Simulation summary

Crystal & Space group & Case & Theory & Result \\
\hline
Fe3PtPd2 & Pmmm & (110) surface, 6.5 Å film & BEEF-vdW & D(E) averaged from about 0.2 eV below to about 0.2 eV above EF 0.878 states/eV per atom; maximum atom-resolved spin moment 3.070 μB \\
FeRh2In & Fm-3m, no. 225 & (110) face, 4.4 Å thick film & r2SCAN+rVV10 & D(E) averaged from about 0.2 eV below to about 0.2 eV above EF 0.509 states/eV per atom; spin polarization around the Fermi energy -20.67 %; maximum atom-resolved spin moment 3.464 μB \\
Nb2MoZn & P4/mmm, no. 123 & (110) face, 9.2 Å thick film & HSE & D(E) averaged from about 0.2 eV below to about 0.2 eV above EF 0.609 states/eV per atom \\
ZrIrGa2 & Cmcm, no. 63 & - & HSE & D(E) averaged from about 0.2 eV below to about 0.2 eV above EF 0.303 states/eV per atom \\
Sc3Zn2Ga & P4/mmm, no. 123 & (110) face, 7.0 Å thick film & vdW-DF3-opt1 & D(E) averaged from about 0.2 eV below to about 0.2 eV above EF 1.005 states/eV per atom \\
SnGe3 & R-3, no. 148 & - & GGA-PBEsol & D(E) averaged from about 0.2 eV below to about 0.2 eV above EF 0.241 states/eV per atom \\
Mn5Al & Cmmm & - & TM & D(E) averaged from about 0.2 eV below to about 0.2 eV above EF 0.938 states/eV per atom; spin polarization around the Fermi energy 39.97 %; maximum atom-resolved spin moment 2.645 μB \\
Ca2YAu3 & Cmmm, no. 65 & (010) face, 7.6 Å thick film & v2-sregTM & D(E) averaged from about 0.2 eV below to about 0.2 eV above EF 0.686 states/eV per atom \\